DFT results

compound	space group	theory	remark	alloy formation enthalpy from the Imm2 parent compounds Zn$_{3}$S$_{2}$Te and Cd$_{3}$S$_{2}$Te [meV per atom]
ZnCd2S2Te	Cm	PBEsol+D3(BJ)	doubtful: it includes the strain energy of another functional's geometry	10.98
ZnCd$_{5}$S$_{4}$Te$_{2}$	P1	PBEsol+D3(BJ)	doubtful: it includes the strain energy of another functional's geometry	6.031